* InCsS2 (R-3m, No. 166): vdW-DF2 elastic stiffness coefficient c33 75.53 GPa, elastic stiffness coefficient c44 20.07 GPa, Poisson's ratio from the Hill-averaged bulk and shear moduli 0.315, aggregate compressional wave velocity VP 3.677 km s⁻¹, vt (polycrystal) 1.911 km s⁻¹, elastic-constant Debye temperature TD 204.2 K
* InLuY2Mg2 (P-3m1, No. 164), +0.75% equibiaxial strain in (0001): HSE06 cell volume per atom 26.8 A^3/atom
* Mg2NaCsAs2 (P4mm, No. 99): r²SCAN electron band mass 0.18 m₀
* InGaS2 (R3m), +1% uniaxial strain along [0001], other dimensions held: PET-OMat-S+D3(BJ) (machine-learned potential) (remark: without LO-TO splitting) highest phonon wavenumber at q = 0 (without LO–TO splitting) 330 cm⁻¹